{"compound": "GdTeF", "space_group": "Pnma", "method": "PBE+U", "largest spin moment on one atom [μB]": 6.870}